First-principles data

ZrSn3S4Se4 (space group P3m1); rVV10; E_f -0.6 eV per atom
Ti3Ru4Al (space group Pmmm); vdW-DF3-opt1 (remark: doubtful: it includes the strain energy of another functional's geometry); E_f -0.8 eV per atom